TiWAlC (space group No. 186) was studied in PET-OMat-S (machine-learned potential), where its formation energy equals -0.5 eV per atom.
cristobalite-type boron arsenate was studied in MACE-MPA-0 (machine-learned potential), where its formation energy equals -1.8 eV per atom.
Within PET-MAD-S 1.6 (machine-learned potential), TiZrC2 (space group I41/amd) is found to have a formation energy of -1.0 eV per atom.
Within PBE+D3, BP (boron phosphide) (space group No. 194) is found to have a formation energy of 0.7 eV per atom. In experiments on BP (cubic, F-43m), the formation enthalpy is -115.5 kJ/mol, or -0.5985 eV/atom (298 K).